{"formula": "GeSb2Te4", "case": "isolated sheet", "xc": "HSE06@PBE", "remark": "doubtful", "ionization potential [eV]": 5.17}
{"formula": "MgSnO3", "sg": "R32", "case": "+2.4% uniaxial strain along [11-20]", "xc": "PET-OMat-S (machine-learned potential)", "volume [Å³ per atom]": 11.8}
{"formula": "Na2BiSbO6", "sg": "R3", "case": "+1% biaxial strain in the (0001) plane", "xc": "PBE", "remark": "doubtful", "hole mass (harmonic mean over directions) [m_e]": 5.774}
{"formula": "Y5AlN6", "sg": "P-6m2", "xc": "PBEsol", "formation energy [eV per atom]": -1.57}